DFT results

formula	space group	case	theory	remark	result
VSi₂ (vanadium disilicide)	#180	C-on-Si substitution (C_Si)	DFT (r2SCAN)	not checked against measurements	formation energy relative to that of C's most stable site (extreme V-rich limit, where a native defect costs no energy) 0.00 eV; formation energy relative to that of C's most stable site (extreme Si-rich limit, where a native defect costs no energy) 1.48 eV; formation energy relative to that of C's most stable site (chemical potentials midway between their two extremes) 0.61 eV
NaPt₃O₄	#223	r2SCAN structure	LAK	-	ballistic conductance per area (across the (001) plane) 0.248 ×10¹⁵ S/m²; ballistic conductance per area (across the (110) plane) 0.323 ×10¹⁵ S/m²; ballistic conductance per area (across the (111) plane) 0.376 ×10¹⁵ S/m²
β-Si₃N₄(0001) surface with 6.0 NH₂ and 6.0 NH groups per nm²	-	N atom (in Cl2H2HfN; bonded to 2 H and Hf; accepting an H bond from N) of the adsorbed product of the step N-HfCl3* + NH3 → N-HfCl2(NH2)* + HCl (earlier: HfCl4 binds at N-H and loses Cl as HCl), coverage 0.67 per nm²	HSE06 ΔSCF on r2SCAN+rVV10 geometries	not checked against measurements; the product may have lower forms	core-level N 1s binding-energy shift (relative to N bonded to 3 H in gaseous NH3) -4.36 eV
ZnEt2 adsorbed on bare wurtzite ZnO(10-10)	-	coverage 0.54 per nm², intact	r2SCAN+rVV10	not checked against measurements; at best metastable, as a reacted form is lower in r2SCAN+rVV10	adsorption energy (negative if bound) -1.78 eV
interstitial O in the Al(111) subsurface	-	2.0 O atoms/nm², most stable site 2.15 to 4.3 Å deep	rev-vdW-DF2	this method missed its lab check on pure metals	absorption energy (O taken from gaseous H2O minus H2, negative if exothermic) -1.38 eV; energy relative to O on the surface 0.67 eV
an adlayer of atomic Cl on Mo(321)	-	1.11 nm² cell	optB88-vdW//rev-vdW-DF2	the surface itself rearranges; a forced packing, past saturation	mean formation energy per adsorbate (14.4 per nm², against Cl2(g)) -2.00 eV
C in place of one Cu atom 1.0 Å below the Al-terminated θ-CuAl2(001) surface	-	C relaxes off the site	RPBE on rescaled rev-vdW-DF2 geometries	the same calculation in rev-vdW-DF2 missed its lab check on pure metals	substitution energy (C taken from gaseous CH4 minus 2 H2, Cu returned to solid Cu) 2.80 eV; segregation energy (from the like site 3.5 Å deep, negative if this site is favored) -1.02 eV
amorphous SiO₂ surface bearing 4.1 OH groups per nm²	-	reaction [C2H3O2]* + Hf(OiPr)4 → OiPr* + [C2H3O2]Hf(OiPr)3 (Hf(OiPr)4 = tetraisopropoxohafnium) at a full inhibitor layer of acetic acid (bound by AcOH + OH* → C2H3O2* + H2O; 3.4 per nm²), 1.45 nm² cell, gas at 10 Pa	transition-state theory on r2SCAN+rVV10	not checked against measurements; an unconfirmed saddle; one patch of a glass that a learned potential made; the slab has a lower form; with estimated vibrations	log10 of the net rate per site in s⁻¹, ignoring competing reactions (150 °C) 3.0; log10 of the net rate per site in s⁻¹, ignoring competing reactions (250 °C) 1.4; log10 of the net rate per site in s⁻¹, ignoring competing reactions (350 °C) 0.2
bixbyite indium oxide	-	Fe-on-In substitution (FeIn), on the In site with 6 O neighbours at a mean 2.19 Å, net spin 4 μB at charge +1 and 5 μB at charge 0	DD-r2SCAN	such values missed their lab check	emission width at 0 K (electron capture at charge +1) 0.55 eV
Si(111), with one H on each top Si atom	-	C atom (in C5H9O2; bonded to 2 C and O) of reacted acetylacetone (enol) (turned into C5H9O2 (with H from the slab, on Si)), coverage 0.87 per nm²	r2SCAN+rVV10	other products may be lower	shortest bond length C-C 1.34 Å; longest bond length C-C 1.49 Å; bond length C-O 1.36 Å; height above the adsorbate-free surface's top heavy atom 3.6 Å
a-In-Ga-O (cation ratio In:Ga = 3:1)	-	O atom (neighbours In at 2.11 Å (which has 5 O), In at 2.11 Å (6 O), In at 2.22 Å (6 O)), defect-free, quenched sample 4, 1 eV broadening, energy scale calibrated to ZnO's measured peak	r2SCAN with half a core hole	not checked against measurements; a learned potential made the glass	peak cross-section of the O K-edge absorption (1st of 2 peaks) 1.31 Mb; peak cross-section of the O K-edge absorption (2nd of 2 peaks) 0.90 Mb
cleavage of the Si–O bond by H₃PO₄ in water for the Si(OSiH₃)₂(OH)-OSiH₃ cluster model of SiO₂	-	3 further explicit waters, etchant at 1 mol/L, associative path	ωB97M-V/C-PCM//B3LYP-D4	this method missed its lab check; the change with temperature is unreliable	log10 of the Eyring rate per bond in s⁻¹ (80 °C, 1 mol/L of etchant) -0.2; log10 of the Eyring rate per bond in s⁻¹ (160 °C, 1 mol/L of etchant) 0.1
Cu₂O(100) surface bearing 5.6 bridging OH groups per nm², representing the native oxide of copper	-	reaction C4H10O3P* + H2 → BuPO3H2 + H* at a full inhibitor layer of butylphosphonic acid (bound by BuPO3H2 + OH* → PC4H10O3* + H2O; 5.6 per nm²), 1.43 nm² cell, gas at 10 Pa	transition-state theory on r2SCAN+rVV10	this method missed its lab check on layers' densities and losses; a higher saddle may lie on the way; a lower path may exist	log10 of the reverse rate constant in s⁻¹ (250 °C) 5.0; log10 of the reaction probability per collision (250 °C) -16.8
bare a-InGaZnO₄	-	surface Ga atom (bonded to H and 3 O; 1.9 Å below the adsorbate-free surface's top heavy atom) beside reacted SiH(NMe2)3 (split into C6H18N3Si (on O and Zn) and H (on Ga)), coverage 0.86 per nm²	PBEsol ΔSCF on r2SCAN+rVV10 geometries	its lab check passed, but had no case like this; one small patch, and a learned potential made the glass; other products may be lower	core-level Ga 2p3/2 binding-energy shift (relative to the substrate's own line) -0.12 eV
surface decomposition of Ru(C₂H₄)* to Ru* + C₂H₄* over Ru(101̄5)	-	-	optB88-vdW//rev-vdW-DF2	the same calculation in rev-vdW-DF2 missed its lab check; no saddle was found on the path	energy of the proposed path's top above the adsorbed reactant 0.16 eV
3C-gallium phosphide	-	Au-on-Ga substitution (AuGa), net spin 2 μB at charge 0 and 1 μB at charge -1	hybrid DFT (HSE06)	the spin is unsure	mass-weighted displacement ΔQ between the charge states (0/-1) 2.34 amu^½ Å; largest displacement of an atom between the charge states (0/-1) 0.10 Å
the reaction Si2H6* + Cl* → SiH3SiH2* + HCl* on Cu(111)	-	-	optB88-vdW//rev-vdW-DF2	the same calculation in rev-vdW-DF2 missed its lab check; an adsorbate has partly split	activation barrier from the separately adsorbed reactants 1.16 eV
GaP grown pseudomorphically on Si(001)	-	Si atom (bonded to 4 Si at 2.35 to 2.36 Å; 2.7 Å into the Si from the interface) in a stack	PBEsol ΔSCF on HSE06 geometries	atoms' shifts narrowly missed their lab check; one small model of the interface; the frozen core made Si's shifts 12% too large in test molecules	core-level Si 2p binding-energy shift (relative to the mean line inside the Si) 0.07 eV; initial-state part of the Si 2p shift (relative to the mean line inside the Si) 0.06 eV; final-state (screening) part of the Si 2p shift (relative to the mean line inside the Si) 0.01 eV
the reaction SiClOH* → OH* + SiCl* on Si-terminated Mo3Si(110)	-	-	harmonic transition-state theory on optB88-vdW//rev-vdW-DF2	the same calculation in rev-vdW-DF2 missed its lab check on barriers	log10 of the forward rate constant in s⁻¹ (200 °C) 8.3; log10 of the forward rate constant in s⁻¹ (300 °C) 9.1; log10 of the forward rate constant in s⁻¹ (400 °C) 9.7; log10 of the backward rate constant in s⁻¹ (300 °C, per site at unit coverages) 10.0
GaF₃(011̄2) + 1 GaF₃ unit	-	reaction Ga(hfac)* + F* + Hhfac(g) → Ga(hfac)2* + HF(g) at the added Ga atom (originally bonded to 6 F), 2.01 nm² cell	ωB97M-V//r2SCAN+rVV10	not checked against measurements	reaction energy of the ligand's uptake -0.74 eV
w-AlN:Lu with Lu at 33.3% of cation sites	-	(0001) film at -1% biaxial strain, one quasi-random Al32Lu16N48 cell	DFT (r2SCAN)	not checked against measurements	static permittivity perpendicular to c (at fixed strain) 9.20; static permittivity along c (at fixed strain) 11.60
Si in place of one Co atom 1.9 Å below the ferromagnetic Co(0001) surface	-	-	r2SCAN+rVV10 on rescaled rev-vdW-DF2 geometries	the same calculation in rev-vdW-DF2 missed its lab check on pure metals	substitution energy (Si taken from solid Si, Co returned to ferromagnetic solid Co) -0.59 eV; segregation energy (from the like site 4.0 Å deep, negative if this site is favored) 0.19 eV
a-InSiO_x (In:Si = 14:1)	-	-	hybrid DFT (HSE06)	a learned potential made the glass; not checked against measurements	share of the highest filled state on In 5 %; share of the highest filled state on Si 0 %; share of the highest filled state on O 95 %
the gas-phase ligand exchange SiH2Cl2 + Al(C2H5)3 → SiHCl2CH2CH3 + AlH(C2H5)2	-	-	transition-state theory with Eckart tunneling on PW6B95-D3(BJ)//ωB97X-D3(BJ)	not checked against measurements	log10 of the rate constant in cm³ molecule⁻¹ s⁻¹ (100 °C, high-pressure limit) -22.7; log10 of the rate constant in cm³ molecule⁻¹ s⁻¹ (200 °C, high-pressure limit) -21.3; log10 of the rate constant in cm³ molecule⁻¹ s⁻¹ (300 °C, high-pressure limit) -20.3; log10 of the rate constant in cm³ molecule⁻¹ s⁻¹ (400 °C, high-pressure limit) -19.6